Simulation summary

MACE-MPA-0 (machine-learned potential) predicts that Al3InGa4O12 [P-3m1] (remark: doubtful: the cell and its end members may not have kept one structure) has an excess enthalpy over a mechanical mixture of P63/mmc InGaO₃ and P63/mmc AlGaO₃ of 25.11 meV/atom.